Compound, System, Theory, Remark, "Integrated IR absorption intensity per cell, polarised along the surface normal [km/mol]"
"H-saturated Si(100)-2×1 (two H per dimer, one on each Si)", "band of the twist of CH2 bonded to C and Si (mixed with the rock of CH3 bonded to C; the higher in wavenumber of 2 such; one mode per cell) at the reacting site after the step Si-H* + Si(nPr)(OMe)3 → Si-Si(nPr)(OMe)2* + MeOH, cell covering 1.2 square nanometres", rev-vdW-DF2, not checked against measurements; the product may have lower forms, 0.6